Calculated properties

An Au-on-Ni substitution in cubic Cr3Ni (Pm-3n) (on 1 of 8 sublattice sites) was studied in HSE06 (remark: doubtful: the cells may differ in a second way, such as a distortion that only some of them made, so their differences needn't come from the stated change), where its average DOS within approximately ±0.4 eV of the Fermi level equals 0.829 states/eV per atom.

tetragonal Ca4Mg2Pd5AuAs8 (P-42m) (two solute atoms far from each other) was studied in PBEsol, where its average DOS within approximately ±0.4 eV of the Fermi level equals 0.350 states/eV per atom and its pair association energy (negative favors association) equals 0.015 eV.

Within r2SCAN, tetragonal Pd5HgSe (P4/mmm) is found to have an average DOS within approximately ±0.4 eV of the Fermi level of 0.359 states/eV per atom.

Within r²SCAN+SOC, a neutral Ir antisite on the Ga site (site 1 of 2) in tetragonal MgScIr4Ga2 (P4/mmm) (32-atom supercell) is found to have an average DOS within approximately ±0.4 eV of the Fermi level of 0.327 states/eV per atom.

Within LDA, a P-on-N substitution (site 2 of 5) in tetragonal ordered Zr0.625Ti0.375N (P4/mmm) (12.5% P substitution) is found to have an average DOS within approximately ±0.4 eV of the Fermi level of 0.430 states/eV per atom.

A Cr-on-Mo substitution in orthorhombic TaW6Mo (Cmmm) (on 1 of 4 sublattice sites) was studied in r2SCAN, where its average DOS within approximately ±0.4 eV of the Fermi level equals 0.387 states/eV per atom.

The neutral Co vacancy in hexagonal W2Rh3Co3 (P-6m2) (24-atom supercell) was studied in r2SCAN, where its average DOS within approximately ±0.4 eV of the Fermi level equals 0.626 states/eV per atom, its spin polarization ratio near the Fermi energy equals -10.69 %, its total spin magnetic moment of the cell equals 9.594 μ_B and its highest spin moment of any atom equals 1.555 μ_B.

Co substituting for Ni (next to 11 Ni and 1 P) in Ni8P (I4/mmm) (1 in 24) was studied in r²SCAN+rVV10, where its average DOS within approximately ±0.4 eV of the Fermi level equals 0.966 states/eV per atom, its spin polarization ratio near the Fermi energy equals -53.97 %, its total spin magnetic moment of the cell equals 13.57 μ_B and its highest spin moment of any atom equals 1.913 μ_B.